DFT results

Task: estimate the DFT (r2SCAN) result for interstitial Br in TiV3C in Pnma.
Answer: change of the cell's net moment with one Br atom added 0.00 μB

Q: What does DFT (r2SCAN) give for bromine at an interstitial site in Ga₂Ti₅N₃ in R-3m?
A: The change of the cell's net moment with one Br atom added is 0.00 μB.